{"formula": "GePt2SiTi2", "sg": "Pmn2_1, No. 31", "xc": "LDA", "remark": "doubtful: it includes the strain energy of another functional's geometry", "formation energy per atom [eV atom⁻¹]": -0.95}
{"formula": "MoO2", "sg": "P-3m1, No. 164", "experiment": "MoO2 (P21/c): formation enthalpy = -588.7 kJ/mol (298 K)", "xc": "LDA", "remark": "doubtful: it includes the strain energy of another functional's geometry", "formation energy per atom [eV atom⁻¹]": -2.01}
{"formula": "Ge3HfO8", "sg": "I4/mmm, No. 139", "xc": "HSEsol", "calculated direct band gap [eV]": 0.992}
{"formula": "orthorhombic GeNi", "case": "(001)-plane biaxial strain: -1%", "xc": "PBEsol", "maximum distance from Ge to its first-shell neighbors [angstrom]": 2.490, "lattice strain perpendicular to the (001) planes [%]": 1.346}
{"formula": "ordered Mg0.25Zn0.75S", "sg": "P-43m, No. 215", "case": "under biaxial strain of -1.5% in the (111) plane, other dimensions fixed", "xc": "PBE", "ΔE vs. the undeformed cell [meV/atom]": 5.382, "average in-plane normal stress (+ tensile, − compressive) [GPa]": -2.507}
{"formula": "delta2-MoN", "case": "+2.25% [1-100]/[11-20] shear strain", "xc": "PBEsol", "⟨dNN⟩ [angstrom]": 2.154, "smallest first-neighbour distance of nitrogen [angstrom]": 2.154, "maximum distance from N to its first-shell neighbors [angstrom]": 2.160}
{"formula": "Ba3HgCrO6", "sg": "C2/c", "xc": "PBE+U", "highest spin moment of any atom [Bohr magnetons]": 2.150}
{"formula": "Al2Ga2O8Si", "sg": "C2/m, No. 12", "xc": "PBE", "remark": "doubtful: it includes the strain energy of another functional's geometry", "formation energy per atom [eV atom⁻¹]": -2.36}